Simulation summary

Compound & Space group & Case & Theory & Remark & Initial-state Ga 2p binding-energy shift from the perfect crystal (mean over 4 atoms 2.3 Å from the defect's centre) [eV] & Initial-state Ga 2p binding-energy shift from the perfect crystal (one atom 3.2 Å from the defect's centre) [eV] & Initial-state Ga 2p binding-energy shift from the perfect crystal (one atom 3.7 Å from the defect's centre) [eV] \\
\hline
wurtzite GaN & P63mc & As on N's site, charge 0 & DFT (r2SCAN) & such values missed their lab check, which had only other elements & 0.10 & 0.14 & 0.06 \\